Ag1 La2 Sc1 [P4mm]
functional: PBEsol
remark: without LO-TO splitting
highest Γ-point phonon frequency: 159 cm^-1

Cd1 K1 Sn1 Te4 Tl1 [I222]
functional: MACE-MPA-0 (machine-learned potential)
remark: without LO-TO splitting
highest Γ-point phonon frequency: 167 cm^-1

Ga2 Ti2 Y1 [I4/mmm]
functional: PBEsol
remark: without LO-TO splitting
highest Γ-point phonon frequency: 254 cm^-1

Ga1 Pt2 Sb1 Zr2 [I4̄2d]
functional: PET-OMAD-S (machine-learned potential)
remark: without LO-TO splitting
highest Γ-point phonon frequency: 232 cm^-1